Computed values

formula, space group, theory, result
orthorhombic HgSrNa2Sb2, #26, r²SCAN+rVV10, E_hull (compound itself excluded from the hull) -23 meV per atom
YP2O6F, I-42d, r²SCAN, E_hull (compound itself excluded from the hull) 2 meV per atom
orthorhombic GeOsS, #31, r²SCAN, E_hull (compound itself excluded from the hull) 12 meV per atom
tetragonal TaTiInO6, #102, r²SCAN, E_hull (compound itself excluded from the hull) 44 meV per atom
InSbSi2Te6, R3, r²SCAN+rVV10, E_hull (compound itself excluded from the hull) -2 meV per atom
K2PdC2, P-3m1, r²SCAN, E_hull (compound itself excluded from the hull) -25 meV per atom
KBaBi, Pnma, HSE06+D3, E_hull (compound itself excluded from the hull) 61 meV per atom
orthorhombic Sr4H4I3Br, #25, r²SCAN+rVV10, E_hull (compound itself excluded from the hull) 7 meV per atom
orthorhombic Na2CsPS4, #31, r²SCAN+rVV10, E_hull (compound itself excluded from the hull) 38 meV per atom
tetragonal Ir2OsHf2Mg, #123, r²SCAN, E_hull (compound itself excluded from the hull) 23 meV per atom; D(EF) 0.16 per eV per atom
tetragonal ThLa3, #123, r²SCAN, E_hull (compound itself excluded from the hull) 20 meV per atom; D(EF) 1.42 per eV per atom
tetragonal ZnLaSbO, #129, r²SCAN+rVV10, E_hull (compound itself excluded from the hull) -76 meV per atom
orthorhombic PbSr2O3, #44, r²SCAN+rVV10, E_hull (compound itself excluded from the hull) 38 meV per atom; E_coh 5.00 eV atom⁻¹
monoclinic ScZnKSe3, #11, r²SCAN+rVV10, E_hull (compound itself excluded from the hull) 30 meV per atom
orthorhombic SnCsIBr2, #26, r²SCAN+rVV10, E_hull (compound itself excluded from the hull) 7 meV per atom
triclinic Zn2Li3NaCl8, #1, r²SCAN+rVV10, E_hull (compound itself excluded from the hull) 37 meV per atom
triclinic NbP5O15, #1, r²SCAN, E_hull (compound itself excluded from the hull) 39 meV per atom
tetragonal Ga3InZn, #107, r²SCAN, E_hull (compound itself excluded from the hull) 52 meV per atom; D(EF) 0.33 per eV per atom
orthorhombic Ni3Na2S4, #69, r²SCAN, E_hull (compound itself excluded from the hull) 9 meV per atom
KMn2AsSe, I4mm, r²SCAN, E_hull (compound itself excluded from the hull) -18 meV per atom
triclinic Nb4Na2O11, #1, r²SCAN, E_hull (compound itself excluded from the hull) 30 meV per atom
Li3NbO4, Pmn21, r²SCAN, E_hull (compound itself excluded from the hull) 21 meV per atom
trigonal Hf9Mg4Li2N14, #164, r²SCAN+rVV10, E_hull (compound itself excluded from the hull) 16 meV per atom; E_coh 6.51 eV atom⁻¹; D(EF) 0.06 per eV per atom
Sr2(BH4)I3, Pm, r²SCAN, E_hull (compound itself excluded from the hull) 7 meV per atom